First-principles data

crystal & symmetry & method & elastic constant C44 [GPa] & highest zone-centre vibration of the computed cell [cm⁻¹] & Poisson's ratio (Hill average) & longitudinal speed of sound in a polycrystal [km/s] & transverse speed of sound in a polycrystal [km/s] & elastic Debye temperature [K] \\
\hline
Li2RaGeTe4 & I-42m & PET-MAD-S 1.6 (machine-learned potential) & 9.27 & 280.6 & 0.312 & 2.790 & 1.458 & 149.9 \\